[r²SCAN ΔSCF on r²SCAN+rVV10 geometries] hydroxylated α-cristobalite SiO2(101) (single silanols, 4.9 OH/nm²), O atom (in Cl3HOTa; bonded to H and Ta; accepting an H bond from O) of the adsorbed product of the step O-TaCl4* + H2O → O-TaCl3(OH)* + HCl (earlier: TaCl5 binds at O-H and loses Cl as HCl), coverage 0.61 × 10¹⁴ cm⁻² (remark: its lab check passed, but had no case like this; the product may have lower forms): BE(O 1s) relative to E_vac of the surface prior to adsorption (single-line experimental calibration) = 538.27 eV, ΔBE(O 1s) vs. the substrate peak = 0.30 eV, ΔBE_initial(O 1s) vs. substrate peak = 0.76 eV, screening component of the substrate-referenced oxygen 1s binding-energy shift = -0.46 eV